DFT results

Sc3Ru2Rh (P-3m1) by WC (remark: doubtful: it includes the strain energy of another functional's geometry) => ScRh–ScRu mixing energy (Pm3̄m endmembers as reference) -25.17 meV per atom